DFT results

With HSE12, we obtain for Cu4AlGa3O8 (P1) a computed smallest direct gap of 1.964 eV.
Calculations on CaPb₄S₅ (I4/m) with HSE yield a computed band gap of 1.67 eV.
Calculations on Sr₂LaInTe₄ (P2/m) with PBEsol+D3 yield a formation energy of -1.41 eV per atom.
With HSE, we obtain for HZnOF (Pmn2₁) a formation energy of -1.75 eV per atom.